| Crystal | Space group | System | Functional | Remark | Result |
|---|---|---|---|---|---|
| bare RuAl(110) | - | Hf atom (in C11H22HfN3; bonded to 3 N and C, and to Ru and Al of the surface) of reacted HfCp(NMe2)3 (split into C11H22HfN3 (on Al and Ru) and H (on Ru)), coverage 1.00 per nm² | r2SCAN ΔSCF on r2SCAN+rVV10 geometries | its lab check passed, but had no case like this; its calibration, in a metal, may not carry over; other products may be lower; less sure for a transition metal in a compound | binding energy of the Hf 4f7/2 photoemission line (zero at the Fermi level, calibrated using one measured line) 15.22 eV |
| the aqueous cleavage of the Si-Br bond of SiH(SiH3)2-Br (a cluster model of silicon after a halogen's etch) by HF | - | 3 further explicit waters, etchant at 1 mol/L, direct path with no adduct | LC-ωPBE-D3(BJ)/SMD//B3LYP-D4 | this method missed its lab check | ΔG of the reactant complex vs. separated reactants (25 °C) 31.5 kJ mol⁻¹; ΔG of the product complex vs. separated reactants (25 °C) -12.2 kJ mol⁻¹ |
| dimer-reconstructed Si(100)-(2×1) surface with each dimer atom capped by one F | - | etch step (*Si)2(*SiF)Si• + CF4(g) → (*Si)2(*SiF)SiF + CF3(g) (the dangling bond taking F from CF4), in-plane supercell area: 1.18 nm2 | rev-vdW-DF2//r2SCAN+rVV10 | r2SCAN+rVV10 missed its lab check on barriers; its electronic state is in doubt; semilocal DFT tends to lower or remove radicals' barriers | activation barrier relative to the adsorbed state 0.97 eV; ΔE$_{TS}$ (relative to the separated reactants) 0.79 eV; activation energy of the reverse reaction, measured from the adsorbed products 1.12 eV; overall energy barrier, desorption included (largest energy rise from any state to any later state) 0.97 eV |
| a-Si$_3$N$_4$ with an areal density of 4.3 per nm² for NH$_2$ and 4.3 per nm² for NH | - | RuO4 adsorbed on a full inhibitor layer of butylamine (bound by BuNH2 → C4H11N*; 1.7 per nm²), less one molecule per cell,, in-plane cell area 1.16 nm², pressure of the gas 10 Pa | transition-state theory on HSE06-D3(BJ)//r2SCAN+rVV10 | not checked against measurements; a better pose may have been missed; one patch of a glass that a learned potential made; the adsorbed precursor is ionized, so this holds only at about one per cell; the slab has a lower form; with estimated vibrations | log10 of the equilibrium fractional coverage of the molecular (non-dissociated) precursor state at 250 °C, ignoring its reactions -4.6 |
| TS of the ligand exchange SiF$_4$(g) + Si$_2$H$_6$(g) → SiHF$_3$(g) + SiH$_3$SiH$_2$F(g) | - | singlet-state reaction | ωB97X-D3(BJ) | - | modulus of the imaginary frequency ω‡ 275 1/cm; additional inter-reactant Si–Si bond distance 2.76 Å; Mayer bond index of the additional Si–Si bond between the reactant fragments 0.22; sum of Hirshfeld atomic charges Σq over the fragment from reactant 1 -0.16 e |
| gas-phase dissociative electron attachment e⁻ + Se(SiMe3)Cl → SeCl + SiMe3⁻ | - | - | PBE0-D3(BJ)//ωB97X-D3(BJ) | not checked against measurements | thermochemical threshold at 0 K 2.59 eV |
| single Bi atom on freestanding 1T-SnS$_2$ monolayer with one S vacancy in the top S layer | - | - | HSE06+rVV10 on r2SCAN+rVV10 geometries | the same calculation in r2SCAN+rVV10 missed its lab check | E$_{bind}$ at the most favourable binding site, free-atom reference, positive when bound 2.43 eV; energy at the most stable site relative to an adatom on the pristine sheet -1.52 eV |
| metallic silver | #225 | Co substituting for Ag at the (111) coherent twin boundary | PBEsol on r2SCAN geometries | not checked against measurements | E$_{seg}$ at the site nearest the fault plane, negative for binding 0.046 eV; E$_{seg}$ at the most stable site near the fault, negative for binding 0.016 eV |
| ZnO (P63mc) with In on 6.25% of the Zn sites (2.6×10²¹ cm⁻³) | - | periodic array of neutral dopants, at the undoped r2SCAN lattice, no spin-orbit coupling | DFT-r2SCAN | not checked against measurements | E$_V$(doped) − E$_V$(undoped) with the host cores aligned -0.017 eV; Bloch spectral weight of the VB edge 86 %; In-projected weight of the valence-band edge 0.1 %; ΔE$_{CBM}$ (doped minus undoped, host cores aligned) -0.318 eV; retained spectral weight at the conduction band minimum (CBM) 96 %; In-projected weight of the conduction-band edge 12 % |
| cyclic CH(SiI)CHCHCHCH adsorbed on the Si-terminated (10-11) surface of hexagonal MoSi$_2$ | - | - | optB88-vdW//rev-vdW-DF2 | the same calculation in rev-vdW-DF2 missed its lab check | energy of formation from HI(g), SiH$_4$(g), CH$_4$(g) and H$_2$(g) 3.20 eV |
| reaction PtF$_6$(a) → PtF$_5$(a) + F(a) on PtSi(011), Si termination, b < a < c axis convention | - | - | rev-vdW-DF2 | this method puts whole depositions too far uphill | reaction energy for separately adsorbed reactants and products -2.50 eV |
| interstitial B at the (011) twin boundary in MnP-type NiSi | - | 3.01 solute atoms per nm² | r2SCAN + Landauer transport | this method missed its lab check on pure metals' clean boundaries; may not be converged | excess specific resistance relative to the clean boundary 0.54 fΩ m²; specific resistance (resistance × area) 2.38 fΩ m²; 1 − T̄ (T̄ = mean electron transmission probability) 57.3 %; area-normalised Landauer conductance, G/A 0.2407 ×10¹⁵ S/m² |
| alpha-quartz silicon(IV) oxide | - | B$_{Si}$ defect, net spin moment: 2 μB for charge +1, 1 μB for charge 0, metastable defect configuration for charge +1 | DFT-HSE06 | the same atoms are lower as another defect; from an extrapolated curve; such values missed their lab check | E$_{rel}$ (q = +1, from the q = 0 geometry) 1.18 eV; electron–phonon coupling strength (Huang–Rhys factor) in charge state +1, from the geometry of charge state 0 25 |
| SiF$_4$* → SiF$_3$* + F* on the Si-terminated C54-TiSi$_2$(111) surface | - | - | RPBE//rev-vdW-DF2 | DFT didn't follow the whole path | E$_{TS}$ − E$_{IS}$, with the adsorbed reactant as initial state 1.08 eV; transition-state energy referenced to the vapor-phase reactant 1.15 eV |
| BN | F-43m | vacancy of B, in its lowest form at each charge | DFT-r2SCAN | not checked against measurements | V$_{rel}$ (q = 0) 1.4 Å^3; biaxial strain coefficient of the formation energy, (001) plane, tensile strain positive, charge state q = 0 -52 meV/%; strain coefficient of the formation energy for uniaxial stress along [110], tension positive, charge state q = 0 -26 meV/% |
| parallel bilayer of MoSe2 on WSe2 in AbA AbA stacking | - | bottom-up stacking notation, uppercase anions, strained into a commensurate 1×1 cell | r2SCAN+rVV10 | not checked against measurements | E − E(AbA BcB) 70.81 meV per unit cell; vertical separation between the closest atomic planes of neighboring layers 3.877 Å; dipole potential step (upper vacuum relative to lower vacuum) -16.5 mV |